Calculated properties

DFT (r2SCAN) predicts that a v<sub>Zn</sub>-v<sub>Se</sub> pair in zinc-blende ZnSe (charge 0, atom: Zn with 3 Se at 2.37 to 2.39 Å, 3.0 Å from the defect) has a QTAIM atomic charge of Zn in the ground state of 0.77 e and a Bader charge difference Δq of Zn (defective minus pristine crystal) of -0.03 e.
r2SCAN on r2SCAN+rVV10 geometries gives a surface Zn atom (bonded to 4 O; 2.6 Å below the adsorbate-free surface's top heavy atom) beside the adsorbed product of the step O-GaEt2* + H2O → O-GaEt(OH)* + C2H6 (earlier: GaEt3 binds at O-H and loses Et as C2H6) on am-InGaZnO<sub>4</sub> with a surface OH concentration of 6.9 per nm² (coverage 0.86 per nm²) (remark: one small patch, and a learned potential made the glass; the surface is metastable, as it has a lower form; the product may have lower forms) a Q<sub>Bader</sub> of Zn (ground state) of 1.29 e and a Zn Bader charge (core-hole state, incl. hole charge) of 1.89 e.
r2SCAN on r2SCAN+rVV10 geometries predicts that a Zn atom (bonded to 2 C, and to Ru of the surface) of intact adsorbed ZnEt2 on Ru(0001)-p(2×2)-O (θ = 1/4, hcp sites) (coverage 0.57 per nm²) (remark: at best metastable, as a reacted form is lower) has a Q<sub>Bader</sub> of Zn (ground state) of 0.80 e, a Zn Bader charge (core-hole state, incl. hole charge) of 1.24 e and a screening electrons gained by the adsorbate with the core hole (Bader count, which overstates charge transfer) of 0.48.
DFT (r2SCAN) gives interstitial Zn in amorphous La<sub>2</sub>Si<sub>2</sub>O<sub>7</sub> (charge +2, mean over cells) (remark: a learned potential made the glass) a Bader charge of zinc (Zn) at the beginning of the diffusion hop of 1.34 e, a net spin moment at the start of migration of 0.0 Bohr magnetons, a distance from Zn to its nearest atom at the start of migration of 1.92 Å and a strain energy of the amorphous host at the initial state of the hop of 2.83 eV.
r2SCAN on r2SCAN+rVV10 geometries predicts that a surface Zn atom (bonded to 3 O, and to Cl of the adsorbate; 2.6 Å below the adsorbate-free surface's top heavy atom) beside reacted TiCl4 (split into Cl3Ti (on F, O and Zn) and Cl (on Zn)) on fluorinated wurtzite ZnO(10-10) slab, 11.9 F per nm² (coverage 0.75 per nm²) (remark: the surface is metastable, as it has a lower form; other products may be lower) has a Q<sub>Bader</sub> of Zn (ground state) of 1.25 e and a Zn Bader charge (core-hole state, incl. hole charge) of 1.82 e.
DFT (r2SCAN) predicts that a Zn-on-B substitution in NbB2 (P6/mmm) has a partial charge on zinc from Bader analysis of -0.45 e, an atomic magnetic moment of zinc of 0 Bohr magnetons, a relaxation volume ΔV<sub>rel</sub> of 9.4 Å³, a closest Zn-B contact of 1.97 Å and a closest Zn-Nb contact of 2.55 Å.
DFT (r2SCAN) predicts that a Zn<sub>Ga</sub>-C<sub>O</sub> pair in β-Ga<sub>2</sub>O<sub>3</sub> (No. 12) (charge +3, on the O site with 3 Ga at 1.84 to 1.94 Å and the Ga site with 4 O at 1.84 to 1.87 Å, atom: Zn with 3 O at 1.89 to 2.33 Å and 2 Ga at 2.44 to 2.58 Å, part of the defect) has a QTAIM atomic charge of Zn in the ground state of 0.76 e.
DFT (r2SCAN) gives Zn on Ta's site in Ta4N5 (I4/m) a partial charge on zinc from Bader analysis of 1.25 e, an atomic magnetic moment of zinc of 0 Bohr magnetons, a relaxation volume ΔV<sub>rel</sub> of 0.3 Å³ and a closest Zn-N contact of 2.12 Å.
DFT (r2SCAN) gives the point defect Pb<sub>Zn</sub> in sphalerite (ZnS) (charge 0, atom: Zn with 4 S at 2.33 to 2.34 Å, 5.4 Å from the defect) a QTAIM atomic charge of Zn in the ground state of 0.94 e and a Bader charge difference Δq of Zn (defective minus pristine crystal) of 0.00 e.
DFT (r2SCAN) predicts that interstitial Zn in amorphous Ni<sub>50</sub>Zr<sub>50</sub> (relaxed from the largest voids, mean over sites) (remark: a learned potential made the glass) has an electrons lost by Zn at the lowest-barrier hop's transition state (Bader analysis) of -0.58 e, a Zn Bader volume in the transition state for the lowest-barrier migration hop of 16.9 Å³, a magnetic moment of Zn at the saddle point of the jump with the lowest migration barrier of 0 Bohr magnetons and a d<sub>NN</sub>(Zn) at the saddle point of the lowest-barrier hop of 2.33 Å.
DFT (r2SCAN) gives Zn<sub>i</sub> migration in HfC (No. 225) a QTAIM (Bader) net atomic charge of Zn at the saddle point of 0.31 e, a m_Zn at the TS of 0 Bohr magnetons, a relaxation volume at the saddle point of 20.0 Å³, a closest Zn-C contact in the saddle-point configuration of 1.85 Å and a closest Zn-Hf contact in the saddle-point configuration of 2.20 Å.
DFT (r2SCAN) predicts that Zn migration by the vacancy mechanism in MoP (P-6m2) (on Mo's site, paired with a vacancy of Mo) (remark: a structure wasn't relaxed in its final electronic state) has a QTAIM (Bader) net atomic charge of Zn at the saddle point of 0.70 e, a m_Zn at the TS of 0 Bohr magnetons, a relaxation volume at the saddle point of 8.0 Å³, a closest Zn-P contact in the saddle-point configuration of 2.45 Å and a closest Zn-Mo contact in the saddle-point configuration of 2.99 Å.